Computed values

optB88-vdW gives a substitutional Sn impurity at the Al site (site 2 of 3) in Al<sub>3</sub>Ga<sub>3</sub>PSb<sub>5</sub> in P3m1, trigonal (1 in 9) (remark: doubtful: it includes the strain energy of another functional's geometry) a substitution energy of 1.22 eV.